First-principles data

HfSb (space group P213), Zr substituting for Hf, 1 in 16 by r2SCAN meta-GGA => substitutional energy -0.40 eV
SrBi$_{2}$O$_{6}$ (space group P$\bar{3}$1m, no. 162), Ba$_{Sr}$, 1 of 6 replaced by optB88-vdW (remark: doubtful: it includes the strain energy of another functional's geometry) => substitutional energy 0.14 eV
indium monosulfide (space group Pnnm, no. 58), Ca$_{In}$, 1 of 16 replaced by r2SCAN meta-GGA => substitutional energy -1.31 eV
211 MAX phase Ta$_{2}$AlC, Ag$_{Ta}$, 1 of 16 replaced by PET-MAD-S 1.6 (machine-learned potential) => substitutional energy 3.16 eV